La2Cu2Al [Immm], (112) surface by r²SCAN+rVV10 → WF 3.31 eV
Ba₈O₂₄Sb₄Zr₃ [I4/mmm, No. 139] by HSE06 → calculated band gap 5.23 eV
Ba7Sr5Mo4N16 [P21] by HSE06 → net spin moment 0.00 μ_B/atom
Sr₂FeN₂ (strontium iron nitride) [P1̄, No. 2] by r2SCAN → crystallographic density D_x 4.65 g/cm^3, formation energy with respect to competing phases 12 meV atom⁻¹, crystal binding energy relative to isolated atoms 4.31 eV/atom
intermetallic Ni₅Be₃ [Cmmm, No. 65] by r2SCAN → net spin moment 0.00 μ_B/atom
TlIn₅S₇ (thallium indium sulfide) [P2₁/m, No. 11] by the study of doping limits (r²SCAN, against HSE06's band edges) → n-type doping limit (E_CBM − E_F) 0.06 eV
CuSc8Al7F48 [P-1] by r2SCAN → incompressibility 25 GPa
Mg₃Zr₂O₇ (magnesium zirconium oxide) [I4/mmm, No. 139] by r2SCAN → crystallographic density D_x 3.86 g/cm^3, formation energy with respect to competing phases 637 meV atom⁻¹, crystal binding energy relative to isolated atoms 5.75 eV/atom
O₆SbScSr₂ [P2₁/c, No. 14] by HSE06 → calculated smallest valence-to-conduction band separation at the same k-point 5.80 eV, crystallographic density D_x 5.61 g/cm^3, formation energy with respect to competing phases -83 meV atom⁻¹ [observed: O6SbScSr2 (tetragonal): density 5.49 g/cm³]
intermetallic SrY [P3̄m1, No. 164] by r2SCAN → ΔH_f 0.13 eV/atom
SrNiGe₃ (strontium nickel germanide) [I4mm, No. 107] by r2SCAN → incompressibility 83 GPa
ordered ZnTe₀.₈S₀.₂ [Imm2, No. 44] by r²SCAN+rVV10 → net spin moment 0.00 μ_B/atom
Y₃GaN₂ (yttrium gallium nitride) [P6₃/mmc, No. 194] by LDA → ΔH_f -1.53 eV/atom
Fe4Ni5 [P4/mmm], (211) surface by r2SCAN → surface energy γ 2.55 J m⁻²
Ba₂VS₄ (barium vanadium sulfide) [Pnma, No. 62] by r²SCAN+rVV10 → crystallographic density D_x 4.08 g/cm^3, formation energy with respect to competing phases 13 meV atom⁻¹, crystal binding energy relative to isolated atoms 5.01 eV/atom, electronic density of states at the Fermi level N(E_F) 0.26 per eV per atom
Pd₆SnSb (palladium tin antimonide) [P4/mmm, No. 123], (2 0 1) surface plane by r2SCAN → WF 4.74 eV